| formula | system | method | remark | result |
|---|---|---|---|---|
| reduced-density amorphous InGaZnO<sub>4</sub> (ρ = 5.24 g cm⁻³) | O atom (bonded to 1 In, 1 Ga and 1 Zn; 2.83 Å from the defect) at an O vacancy holding one H (charge +1; as H on metal; the missing O was bonded to 2 Ga and 1 Zn; nearest metals Ga at 1.7 Å, Ga at 1.8 Å, Zn at 3.4 Å, Ga at 3.9 Å and In at 3.9 Å) | HSE06 on r2SCAN geometries | such values missed their lab check; a learned potential made the glass | quadrupole coupling C_Q of ¹⁷O 5.64 MHz |
| non-crystalline SiO<sub>2</sub> carrying 4.1 Si-CH<sub>3</sub> moieties per nm² | etch step (*O)3Si(CH3) + HF(g) → (*O)3SiF + CH4(g) (HF replacing CH3), at the Si that starts bonded to O at 1.61, O at 1.64, O at 1.66 and C at 1.84 Å, whose 1.84 Å bond breaks, 1.45 nm² cell | HSE06-D3(BJ)//r2SCAN+rVV10 | not checked against measurements; may include the release of crowding strain; one patch of a glass that a learned potential made; one site of one small amorphous model | reaction energy (from the separated reactants to the separated products) -1.55 eV; reaction energy (from the separated reactants to the adsorbed products, before desorption) -1.67 eV; desorption energy of the gaseous product 0.12 eV |